Simulation summary

AlPS₄ (I222), +0.8% biaxial strain in the (001) plane / MACE-MPA-0+D3(BJ) (machine-learned potential) (remark: doubtful: it relaxed to a cell whose proportions differ from the given one's by over 8%) / strain energy per atom 0.598 meV/atom / avg. in-plane stress (+ = tension) 0.493 GPa
8H-SiC, +2% biaxial strain in the (0001) plane / PET-OMAD-S (machine-learned potential) / strain energy per atom 14.05 meV/atom / avg. in-plane stress (+ = tension) 10.48 GPa
FeB-type TiSi (Pnma), +2.4% biaxial strain in the (100) plane / PET-OMAD-S (machine-learned potential) / strain energy per atom 14.58 meV/atom / avg. in-plane stress (+ = tension) 6.456 GPa
Sn2SSe (Amm2), -1.5% biaxial strain in the (001) plane / rev-vdW-DF2 / strain energy per atom 4.820 meV/atom / avg. in-plane stress (+ = tension) -2.012 GPa
GeSi₃C₃Sn (C2), +4.5% biaxial strain in the (001) plane, other dimensions held / GGA-PBEsol / strain energy per atom 54.11 meV/atom / avg. in-plane stress (+ = tension) 12.83 GPa
Pd (Fm3̄m), -1% biaxial strain in the (110) plane / MEAM (force field) / strain energy per atom 2.363 meV/atom / avg. in-plane stress (+ = tension) -2.566 GPa
Ga₂Al₂SbAs₃ (Cm), +0.75% biaxial strain in the (010) plane / GGA-PBE / strain energy per atom 1.061 meV/atom / avg. in-plane stress (+ = tension) 0.954 GPa
SnSi₂O₆ (C2), +1.2% biaxial strain in the (010) plane / MACE-MPA-0 (machine-learned potential) / strain energy per atom 1.220 meV/atom / avg. in-plane stress (+ = tension) 1.068 GPa
Ni₃In₂PBr (R3m), +2% biaxial strain in the (0001) plane / PET-OMat-S (machine-learned potential) / strain energy per atom 5.017 meV/atom / avg. in-plane stress (+ = tension) 2.216 GPa
Ni8GeSi7 (Pm), +4.5% uniaxial strain along [100], other dimensions held / GGA-PBEsol (remark: doubtful) / strain energy per atom 20.59 meV/atom
BaSrCoNiO5 (Pmmm), -4.5% biaxial strain in the (100) plane / SevenNet-l3i5 (machine-learned potential) / strain energy per atom 31.16 meV/atom / avg. in-plane stress (+ = tension) -8.373 GPa
ZrTiO₄ (Pmma), -4.5% biaxial strain in the (001) plane, other dimensions held / rigid-ion Morse (force field) / strain energy per atom 99.22 meV/atom / avg. in-plane stress (+ = tension) -30.73 GPa
In2ScAlN4 (R3m), +1% biaxial strain in the (0001) plane, other dimensions held / GGA-PBEsol / strain energy per atom 3.261 meV/atom / avg. in-plane stress (+ = tension) 4.872 GPa
Pb₂SeTe (P4mm), +1% uniaxial strain along [001] / LDA / strain energy per atom 0.710 meV/atom / σ (uniaxial, tension positive) 0.803 GPa
CsRb₅Au₂Ge₈ (Pmm2), -0.8% biaxial strain in the (001) plane / SevenNet-l3i5+D3(BJ) (machine-learned potential) / strain energy per atom 0.319 meV/atom / avg. in-plane stress (+ = tension) -0.204 GPa
BiSbS₃ (C2), +2.4% biaxial strain in the (100) plane / CHGNet 0.3.0 (machine-learned potential) (remark: doubtful: it relaxed to a cell whose proportions differ from the given one's by over 8%) / strain energy per atom 1.844 meV/atom / avg. in-plane stress (+ = tension) 0.332 GPa
Ca₂MgH₄P₂O₁₀ (P1̄), +2% biaxial strain in the (001) plane, other dimensions held / MACE-MPA-0 (machine-learned potential) / strain energy per atom 4.508 meV/atom / avg. in-plane stress (+ = tension) 3.298 GPa
SnO, 2D sheet, +0.5% biaxial strain in its plane / LDA / strain energy per atom 0.144 meV/atom / mean in-plane 2D stress (positive = tensile) 0.249 N/m
Ge₃Si₃N₈ (Imm2), +3% biaxial strain in the (001) plane / GGA-PBEsol / strain energy per atom 22.59 meV/atom / avg. in-plane stress (+ = tension) 12.76 GPa
Pt₂Si (I4/mmm), +1.2% uniaxial strain along [100] / CHGNet 0.3.0 (machine-learned potential) (remark: doubtful) / strain energy per atom 0.615 meV/atom / σ (uniaxial, tension positive) 1.152 GPa
MoSiC₂ (R3m), +1.2% biaxial strain in the (10-10) plane / PET-MAD-S 1.6 (machine-learned potential) / strain energy per atom 3.932 meV/atom / avg. in-plane stress (+ = tension) 4.781 GPa
SnSiO4 (Cmmm), -1.6% biaxial strain in the (100) plane / rigid-ion Morse (force field) / strain energy per atom 6.952 meV/atom / avg. in-plane stress (+ = tension) -7.063 GPa
Cd2ZnTe3 (Imm2), +0.75% uniaxial strain along [001] / MACE-MPA-0 (machine-learned potential) / strain energy per atom 0.140 meV/atom / σ (uniaxial, tension positive) 0.177 GPa
ferroelectric LiTaO₃, -2% uniaxial strain along [11-20] / PET-MAD-S 1.6 (machine-learned potential) / strain energy per atom 2.709 meV/atom / σ (uniaxial, tension positive) -4.127 GPa
CoAl₇ (Pmmm), +0.5% biaxial strain in the (001) plane / MEAM (force field) / strain energy per atom 0.344 meV/atom / avg. in-plane stress (+ = tension) 0.719 GPa
CuCrHfSe₄ (P2/m), -1% uniaxial strain along [001] / PET-OMat-S (machine-learned potential) / strain energy per atom 0.419 meV/atom / σ (uniaxial, tension positive) -0.609 GPa
Cu₃PS₄ (Pm), -1.6% biaxial strain in the (001) plane / PET-OMAD-S (machine-learned potential) / strain energy per atom 3.834 meV/atom / avg. in-plane stress (+ = tension) -2.283 GPa
WTe₂, 2D sheet, -1.6% uniaxial strain in its plane, at right angles to a shortest lattice vector / GGA-PBE / strain energy per atom 2.631 meV/atom / 2D uniaxial stress σ (positive in tension) -1.436 N/m
Mn2CoNiP2 (Pmn21), +1.5% biaxial strain in the (001) plane / MACE-MPA-0 (machine-learned potential) / strain energy per atom 4.108 meV/atom / avg. in-plane stress (+ = tension) 3.742 GPa
Ge2Si3 (C2/m), -1.2% biaxial strain in the (001) plane / Tersoff (force field) / strain energy per atom 3.057 meV/atom / avg. in-plane stress (+ = tension) -1.957 GPa
Zr₂Se₃Te (Cm), +1% biaxial strain in the (100) plane, other dimensions held / r2SCAN+D3(BJ) / strain energy per atom 1.947 meV/atom / avg. in-plane stress (+ = tension) 1.209 GPa
SiO₂ (P3₁21), +3.6% biaxial strain in the (0001) plane, other dimensions held / PET-OMAD-S (machine-learned potential) / strain energy per atom 8.256 meV/atom / avg. in-plane stress (+ = tension) 2.660 GPa